## ordered MgAu5Al0.5Ga0.5 (space group P-4m2)
DFT-PBEsol results
cell volume per atom: 17.8 A^3/atom